DFT results

Crystal & Space group & Method & Remark & ΔE_f [eV atom⁻¹] \\
\hline
Pt4SSe5Te2 & P3m1 & LDA & doubtful: it includes the strain energy of another functional's geometry & -0.4 \\